DFT results

Crystal  System  Theory  Remark  Result
Ti(N(CH3)2)2Cl2 adsorbed on Al-terminated Al3Ti(110) precovered with 7.1 CH3 per nm²  1.4 nm² cell  r2SCAN+rVV10//rev-vdW-DF2  the same calculation in rev-vdW-DF2 missed its lab check on clean surfaces; an adsorbed state may be short-lived; the layer has a lower arrangement that the search missed; the layer is metastable  adsorption energy (negative if bound) -0.51 eV
RhCl(CO)2 adsorbed on CO-precovered Rh(211) with 7.5 CO per nm²  1.07 nm² cell  RPBE//rev-vdW-DF2  the same calculation in rev-vdW-DF2 missed its lab check on clean surfaces  adsorption energy (negative if bound) -0.84 eV
AlI adsorbed on Al-terminated NiAl(100)  -  optB88-vdW//rev-vdW-DF2  the same calculation in rev-vdW-DF2 missed its lab check  adsorption energy (negative if bound) -2.75 eV; formation energy (against Al(s), HI(g) and H2(g)) -2.43 eV
SiH3(NMe2) adsorbed on α-cristobalite SiO2(101) with 4.9 OCH3 per nm²  coverage 0.61 per nm², intact  ωB97M-V//r2SCAN+rVV10  not checked against measurements; at best metastable, as a reacted form is lower in r2SCAN+rVV10  adsorption energy (negative if bound) -0.49 eV
Al(CH3)3 adsorbed on the CH2CHCH2-precovered (3.3 nm⁻²), Al/Co-terminated CoAl(110) surface  0.91 nm² cell  RPBE//rev-vdW-DF2  the same calculation in rev-vdW-DF2 missed its lab check on clean surfaces  adsorption energy (negative if bound) 0.78 eV
NH3* on Al/Cu-terminated η2-CuAl(001), Miller indices in the b < c < a setting  -  rev-vdW-DF2  this method missed its lab check  adsorption energy (negative if bound) -1.12 eV
octafluorocyclobutane adsorbed on bare Cu(100)  coverage 0.99 per nm², intact  vdW-DF2  the same calculation in r2SCAN+rVV10 missed its lab check  adsorption energy (negative if bound) -0.30 eV
NbI5 adsorbed on the Si-terminated NbSi2(10-12) surface precovered with 13.7 Si atoms/nm²  1.53 nm² cell  optB88-vdW//rev-vdW-DF2  the same calculation in rev-vdW-DF2 missed its lab check on clean surfaces; the surface itself rearranges; the layer has a lower arrangement that the search missed  adsorption energy (negative if bound) -2.65 eV
CH3CH2OH/InAs(110) (bare surface)  coverage 0.64 per nm², intact  rev-vdW-DF2//r2SCAN+rVV10  the same calculation in r2SCAN+rVV10 missed its lab check  adsorption energy (negative if bound) -0.82 eV
WCl5 on clean β-Ga2O3(010)  coverage 0.73 per nm², intact  RPBE-D3//r2SCAN+rVV10  not checked against measurements; the surface is metastable, as it has a lower form; at best metastable, as a reacted form is lower in r2SCAN+rVV10; a bond of the surface opens  adsorption energy (negative if bound) -3.17 eV
SiHI3 adsorbed on Co/Si-terminated CoSi2(110)  -  optB88-vdW//rev-vdW-DF2  the same calculation in rev-vdW-DF2 missed its lab check; some starts fell apart, so it may be short-lived  adsorption energy (negative if bound) -1.15 eV; formation energy (against HI(g), SiH4(g) and H2(g)) -3.22 eV
Ti(OiPr)4 adsorbed on bare GaN(10-10)  coverage 0.55 per nm², intact  RPBE-D3//r2SCAN+rVV10  not checked against measurements  adsorption energy (negative if bound) -3.68 eV